formula  space group  system  functional  result  measured
Co3Al4  #12  -  DFT-PBEsol  crystallographic density Dx 4.908 g cm⁻³; mean nearest-neighbour distance 2.375 angstrom; lattice parameter a 11.07 angstrom; length of lattice vector b 3.865 angstrom; c 4.783 angstrom; conventional-cell β 109.7 °  -
ordered In0.5Ga0.25Al0.25O  #149  -  DFT-PBE  crystallographic density Dx 6.395 g cm⁻³; mean nearest-neighbour distance 2.046 angstrom; lattice parameter a 5.171 angstrom; c 13.13 angstrom  -
InCuH2O2  C2  -  DFT-PBEsol  crystallographic density Dx 5.169 g cm⁻³; mean nearest-neighbour distance 1.368 angstrom; lattice parameter a 8.339 angstrom; length of lattice vector b 5.724 angstrom; c 2.859 angstrom; conventional-cell β 90.68 °  -
Pd2NiCd  #25  magnetic moments reversed on every other (010) plane  DFT (LDA)  crystallographic density Dx 11.34 g cm⁻³; mean nearest-neighbour distance 2.652 angstrom  -
In3B3N5As  #8  -  DFT-PBEsol  crystallographic density Dx 5.598 g cm⁻³; mean nearest-neighbour distance 1.720 angstrom; lattice parameter a 14.26 angstrom; length of lattice vector b 3.168 angstrom; c 7.619 angstrom; conventional-cell β 115.9 °  -
TlVCGe  #160  -  DFT-PBEsol  crystallographic density Dx 7.213 g cm⁻³; mean nearest-neighbour distance 2.079 angstrom; lattice parameter a 3.832 angstrom; c 18.46 angstrom; ⟨d⟩ from the Tl site to its 3 NNs 2.312 angstrom  -
In2AlGaTe6  P1  -  DFT-PBEsol  crystallographic density Dx 5.460 g cm⁻³; mean nearest-neighbour distance 2.639 angstrom; lattice parameter a 7.398 angstrom; length of lattice vector b 7.400 angstrom; c 8.102 angstrom; Te-site bond distance averaged over the first neighbor shell 2.729 angstrom  -
C2SiN4  #6  -  DFT-PBEsol  crystallographic density Dx 3.447 g cm⁻³; mean nearest-neighbour distance 1.502 angstrom; lattice parameter a 6.670 angstrom; length of lattice vector b 2.590 angstrom; c 6.740 angstrom; conventional-cell β 116.5 °  -
Pd3AgCoIn  #156  -  DFT-PBEsol  crystallographic density Dx 10.92 g cm⁻³; mean nearest-neighbour distance 2.646 angstrom; lattice parameter a 4.404 angstrom; c 5.441 angstrom; ⟨d⟩ from the Co site to its 14 NNs 2.877 angstrom  -
Ni2PBr  #115  -  DFT-PBEsol  crystallographic density Dx 5.675 g cm⁻³; mean nearest-neighbour distance 2.223 angstrom; lattice parameter a 3.191 angstrom; c 6.562 angstrom; ⟨d⟩ from the P site to its 4 NNs 2.154 angstrom  -
CdHg3Se4  P-43m  -1.5% biaxial strain in the (001) plane  DFT (r2SCAN)  crystallographic density Dx 7.305 g cm⁻³; mean nearest-neighbour distance 2.663 angstrom; shortest Se–neighbor distance in the first coordination shell 2.655 angstrom; maximum distance from Se to its first-shell neighbors 2.675 angstrom; εzz (z normal to the (001) plane) 2.257 %  -
Al2S3  #167  -  DFT-PBEsol  crystallographic density Dx 2.909 g cm⁻³; mean nearest-neighbour distance 2.374 angstrom; lattice parameter a 6.031 angstrom; c 16.32 angstrom; ⟨d⟩ from the Al site to its 6 NNs 2.411 angstrom  density 2.36 g/cm³ (γ)